DFT results

Compound  System  Method  Remark  TS Si···H distance (bond cleavage) [Å]  ν‡ (magnitude of the imaginary frequency, fixed slab) [1/cm]  q_Bader(ads) at the TS [e]  ZPE correction to the forward barrier [eV]
dissociation of adsorbed SiH3Cl into adsorbed SiH2Cl and H on CO-precovered Co/Si-terminated CoSi(100) (3.4 CO/nm²)  cell cross-section 1.17 nm^2  rev-vdW-DF2  -  2.67  398  -0.26  -0.08
surface reaction SiH2Cl2* → SiHCl2* + H* over IrSi(011), Si-terminated, axes b < a < c, with a preadsorbed Si density of 7.6 per nm²  cell cross-section 1.57 nm^2  rev-vdW-DF2  -  1.62  23  -0.29  -0.06
decomposition of adsorbed SiH3Cl to adsorbed SiH2Cl and adsorbed H on silicon-terminated C54 TiSi2(111) with 15.4 preadsorbed fluorine atoms per square nanometer  cell cross-section 1.36 nm^2  rev-vdW-DF2  the layer has a lower arrangement that the search missed; the barrier may be too high, as the path starts above the reactants' lowest state; the surface itself rearranges; counts from the reactant's rearranged layer; the top may be too high, as its layer is in a higher form than the reactant's; may include a further rebuilding of the surface  1.87  268  -0.21  -0.04